First-principles data

Q: What does r2SCAN give for LiCuIn$_{2}$Se$_{4}$ (space group No. 82)?
A: The total magnetic moment per atom is 0.00 μ_B/atom.

Q: What does r2SCAN give for ThAgPO (space group No. 129)?
A: The total magnetic moment per atom is 0.00 μ_B/atom.

Q: What does r²SCAN+rVV10 give for Ag$_{2}$Al$_{2}$SeS$_{3}$ (space group No. 5)?
A: The total magnetic moment per atom is 0.00 μ_B/atom.

Q: What does r2SCAN give for SrLu2O4 (space group Pnma)?
A: The total magnetic moment per atom is 0.00 μ_B/atom.

Q: What does r2SCAN give for rock-salt SnSe (space group No. 225)?
A: The total magnetic moment per atom is 0.00 μ_B/atom.

Q: What does r2SCAN give for defect chalcopyrite ZnGa$_{2}$Se$_{4}$ (space group No. 82)?
A: The total magnetic moment per atom is 0.00 μ_B/atom.

Q: What does r2SCAN give for Li$_{2}$AgAsS$_{4}$ (space group No. 121)?
A: The total magnetic moment per atom is 0.00 μ_B/atom.

Task: estimate the r²SCAN+U result for RbFeTi$_{3}$O$_{8}$ (space group No. 8).
Answer: total magnetic moment per atom 0.00 μ_B/atom

Q: What does r²SCAN+U give for Ba2CoO6Re (space group #225)?
A: The total magnetic moment per atom is 0.20 μ_B/atom.

Q: What does r2SCAN give for Zr$_{2}$MoIn (space group No. 225)?
A: The total magnetic moment per atom is 0.00 μ_B/atom.

Q: What does r²SCAN+rVV10 give for RbInBr$_{2}$ (space group No. 166)?
A: The total magnetic moment per atom is 0.00 μ_B/atom.

Task: estimate the r2SCAN result for Hf$_{2}$NiAl$_{3}$ (space group No. 166).
Answer: total magnetic moment per atom 0.00 μ_B/atom

Q: What does HSE06 give for ThP$_{2}$S$_{6}$ (space group No. 84)?
A: The total magnetic moment per atom is 0.00 μ_B/atom.

Task: estimate the r²SCAN+U+rVV10 result for LiSnVO4 (space group Imma).
Answer: total magnetic moment per atom 0.00 μ_B/atom

Task: estimate the r²SCAN+U result for CaMnTi$_{8}$(PO$_{4}$)$_{12}$ (space group No. 148) (remark: the magnetic order is undecided).
Answer: total magnetic moment per atom 0.07 μ_B/atom

Q: What does r2SCAN give for rock-salt ScS?
A: The total magnetic moment per atom is 0.00 μ_B/atom.

Q: What does r2SCAN give for Sr$_{6}$P$_{3}$N (space group No. 206)?
A: The total magnetic moment per atom is 0.00 μ_B/atom.

Task: estimate the r²SCAN+rVV10 result for KNa$_{3}$Al$_{4}$Si$_{4}$O$_{16}$ (space group No. 4).
Answer: total magnetic moment per atom 0.00 μ_B/atom

Q: What does HSE06 give for Zn$_{3}$In$_{2}$O$_{6}$ (space group No. 1)?
A: The total magnetic moment per atom is 0.00 μ_B/atom.

Task: estimate the r²SCAN+rVV10 result for Bi$_{3}$Sb$_{2}$Te$_{2}$ (space group No. 12).
Answer: total magnetic moment per atom 0.00 μ_B/atom

Task: estimate the r²SCAN+U result for Bi$_{2}$WO$_{6}$ (space group No. 64).
Answer: total magnetic moment per atom 0.00 μ_B/atom

Q: What does r2SCAN give for HoFeAl5 (space group P4/mmm) (remark: 4f moments left out)?
A: The total magnetic moment per atom is 0.00 μ_B/atom.

Task: estimate the r²SCAN+rVV10 result for Al2SnCl8 (space group C2/c).
Answer: total magnetic moment per atom 0.00 μ_B/atom

Q: What does r²SCAN+U give for Cs$_{2}$VP$_{4}$O$_{13}$ (space group No. 107) (remark: the magnetic order is undecided)?
A: The total magnetic moment per atom is 0.05 μ_B/atom.